compound & symmetry & case & theory & result \\
\hline
In$_{4}$Se$_{3}$S & P3m1 & ε$_{biax}$ = +2% in the (0001) plane, all other strains zero & PBE+D3(BJ) & ⟨d$_{NN}$⟩ 2.651 angstrom; minimum first-shell distance around Se 2.671 angstrom; maximum distance from Se to its first-shell neighbors 2.674 angstrom \\
SnGe$_{2}$Si$_{2}$ & R3m & - & DFT-PBE & lattice parameter along the a axis 4.122 angstrom; length of lattice vector c 50.43 angstrom; theoretical density 4.297 g/cc; ⟨d$_{NN}$⟩ 2.467 angstrom; minimum first-shell distance around Ge 2.420 angstrom; maximum distance from Ge to its first-shell neighbors 2.687 angstrom \\